First-principles data

## Cd2Hg3S3Se2 (Imm2)
PBEsol results
lowest Γ-point phonon frequency excluding acoustic modes (imaginary reported as negative): 22.02 1/cm

## SrRuP (P4/nmm, #129), -2.4% biaxial (001) strain at constant perpendicular cell length
SevenNet-0 (machine-learned potential) results
lowest Γ-point phonon frequency excluding acoustic modes (imaginary reported as negative): 71.88 1/cm

## CsIrSe2 (P-3m1)
HSE06 results
lowest Γ-point phonon frequency excluding acoustic modes (imaginary reported as negative): 53.04 1/cm

## Ti₄CuZn (P4/mmm, #123)
PET-OMat-S (machine-learned potential) results
lowest Γ-point phonon frequency excluding acoustic modes (imaginary reported as negative): 111.0 1/cm

## Cu2InAlOSe3 (P1)
r2SCAN results
lowest Γ-point phonon frequency excluding acoustic modes (imaginary reported as negative): 47.41 1/cm

## CoPt3 (C2/m), +3.6% biaxial strain in the (001) plane, other dimensions held
HSE06 results
lowest Γ-point phonon frequency excluding acoustic modes (imaginary reported as negative): 70.48 1/cm

## Ga2AlP2As (P-3m1), on the lattice of In2AlP2As
PET-OMat-S (machine-learned potential) results
lowest Γ-point phonon frequency excluding acoustic modes (imaginary reported as negative): -76.49 1/cm

## Sb₂OSeS (P1, #1)
HSE06 results
lowest Γ-point phonon frequency excluding acoustic modes (imaginary reported as negative): 36.82 1/cm